Computed values

Q: What does PW91 give for ordered In0.25Ga0.25Al0.5Sb (P-4m2)?
A: The average electron effective mass is 0.03 m_e.